DFT results

When TmRbO₂ (11-20) (R-3m, #166) (3.4 Å thin film) is calculated with mBEEF, the maximum spin magnetic moment on a single atom is 1.824 Bohr magnetons.
We ran DFT-r2SCAN on AlRhRuSi (110) (F-43m, #216) (10.4 Å thin film) and found that its surface energy per unit area is 1.7 J m⁻².